Computed values

## BaCu2In (Pmma)
SevenNet-l3i5 (machine-learned potential) results
elastic Debye temperature θD: 172.3 K

## SrAgBi (I41md)
MACE-MPA-0 (machine-learned potential) results
remark: without LO-TO splitting
highest phonon wavenumber at q = 0 (without LO–TO splitting): 133 cm-1

## CuAu-I-type MnPd, -2.25% [110] uniaxial strain, lateral dimensions fixed
LDA (VWN) results
net magnetic moment μ: 0.00 Bohr magnetons per atom

## ZnSe, +1% [110] uniaxial strain, lateral dimensions fixed
DFT-PBEsol results
energy difference ΔE with respect to the unstrained lattice: 0.629 meV atom⁻¹
uniaxial stress (tension positive): 1.084 GPa